{"compound": "Sn4MnMg", "space_group": "Fmmm", "system": "neutral manganese-site vacancy, 24-atom host supercell", "method": "PBEsol", "density of states within about 0.4 eV of the Fermi energy [states/eV per atom]": 0.540, "spin polarization P close to the Fermi level [%]": -1.03, "net spin magnetic moment per cell [μB]": 1.685, "largest on-site spin moment [μB]": 2.080}
{"compound": "RhAsP", "space_group": "P2_1/c", "system": "(010) slab, 11.8 Å thin film", "method": "PBEsol", "surface energy [J m-2]": 1.56}
{"compound": "Ni3Ti", "space_group": "I4/mmm", "method": "r2SCAN", "formation energy from the elements [eV/atom]": -0.41, "expt.": "Ni3Ti (P63/mmc): formation enthalpy = -140.3 kJ/mol"}
{"compound": "Pd6Sc3Lu2Y", "space_group": "Immm", "method": "HSE06", "formation energy from the elements [eV/atom]": -1.03}